an O vacancy with added H and OH near the interface of SiO2 on the polar faces of 4H-SiC, 0.9 Å into the amorphous SiO2 from interface 1, the Si face, (0001), of 4H-SiC against SiO2
functional: HISS
remark: one site in one model; a lower structure may be missing; not checked against measurements
passivation reaction energy (negative if exothermic) exchanging atoms with H2 molecules and O2 molecules (Fermi level at mid-gap of 4H-SiC): -4.85 eV
passivation reaction energy (negative if exothermic) from H2O (Fermi level at mid-gap of 4H-SiC): -2.09 eV